Calculated properties

Compound & Space group & Theory & Remark & net magnetic moment μ [Bohr magnetons per atom] \\
\hline
Ag$_{3}$SbTe$_{3}$ & R$\bar{3}$, rhombohedral & r²SCAN+rVV10 & - & 0.00 \\
orthorhombic NdNiO$_{3}$ & - & r²SCAN & 4f moments left out & 0.20 \\
K$_{2}$In$_{7}$ & P$\bar{3}$m1, trigonal & r²SCAN & - & 0.00 \\
(NH4)2Ni(H2P2O7)2·2H2O & P-1 & r²SCAN+U+rVV10 & the magnetic order is undecided & 0.05 \\
Ba$_{3}$Al$_{2}$O$_{5}$F$_{2}$ & I4/mmm, tetragonal & r²SCAN & - & 0.00 \\
TiV$_{2}$O$_{7}$ & Pa$\bar{3}$, cubic & r²SCANh & - & 0.00 \\
Ga$_{2}$IrO$_{6}$ & Pnnm, orthorhombic & r²SCAN & - & 0.00 \\
Zr$_{5}$Se$_{8}$ & Cm, monoclinic & r²SCAN+rVV10 & - & 0.00 \\
Ba$_{3}$V$_{4}$O$_{13}$ & C2/c, monoclinic & r²SCAN+U & - & 0.00 \\
Ti$_{2}$MoC$_{2}$ & C2/m, monoclinic & r²SCAN & - & 0.00 \\
Sc$_{3}$S & Cmcm, orthorhombic & r²SCAN & the magnetic order is undecided & 0.00 \\
Suzuki-type Li$_{6}$MgBr$_{8}$ & Fm$\bar{3}$m, cubic & r²SCAN & - & 0.00 \\
V4SiSb2 & I4/mcm & r²SCAN & - & 0.00 \\
LiV$_{4}$O$_{5}$F$_{7}$ & P1, triclinic & r²SCAN+U & the magnetic order is undecided & 0.24 \\
CaNi4As2 & P42/mnm & r²SCAN & - & 0.00 \\
GaTiN$_{2}$ & P4/mmm, tetragonal & r²SCAN & - & 0.00 \\
Zr5CuBi3 & P63/mcm & r²SCAN & - & 0.00 \\
HfFeAl & Cmcm & r²SCAN & - & 0.48 \\
Li$_{2}$SnS$_{3}$ & C2/c, monoclinic & r²SCAN+rVV10 & - & 0.00 \\
Ti$_{3}$WC$_{4}$ & I4/mmm, tetragonal & r²SCAN & - & 0.00 \\
GeSiSe$_{3}$ & C2/m, monoclinic & optB86b-vdW & - & 0.00 \\
CaNbF$_{6}$ & R$\bar{3}$m, rhombohedral & r²SCAN & the magnetic order is undecided & 0.12 \\
NaSn$_{4}$S$_{8}$ & C2/m, monoclinic & r²SCAN+rVV10 & - & 0.00 \\
Hg3S2F2 & I213 & r²SCAN+rVV10 & - & 0.00 \\